First-principles data

| crystal | space group | case | theory | remark | result |
|---|---|---|---|---|---|
| Mn3Co3Sn2 | P-4m2 | under biaxial strain of -0.8% in the (001) plane | rSCAN | - | total magnetic moment per atom 1.86 μ_B/atom |
| ordered Ti2In0.5Al0.5O | P-6m2 | - | optB88-vdW | - | density of electronic states g(E) within roughly 0.2 eV on either side of the Fermi level 0.672 states/eV per atom |
| ordered In0.5Ga0.5N | Cm | - | DFT-PBE | - | hole eff. mass (directional harmonic avg.) 0.215 m0 |
| rock-salt GeS | Fm-3m | - | PET-OMat-S (machine-learned potential) | doubtful: it includes the strain energy of another functional's geometry | total-energy difference E − E_Pnma 49.66 meV atom⁻¹ |
| zinc-blende GaN | F-43m | - | r²SCAN+D3(BJ) | - | energy difference ΔE with respect to the wurtzite phase 8.72 meV atom⁻¹ |
| ordered Ga0.5Al0.5N | P3m1 | - | PBE+D3(BJ) | - | total-energy difference E − E_Pmn21 3.89 meV atom⁻¹ |
| ordered Sn0.25Si0.75 | P3m1 | - | PET-MAD-S 1.6 (machine-learned potential) | - | bulk modulus 72 GPa |
| Ag3In3AuSb | Pmm2 | - | DFT-PBEsol | - | density of electronic states g(E) within roughly 0.2 eV on either side of the Fermi level 0.354 states/eV per atom |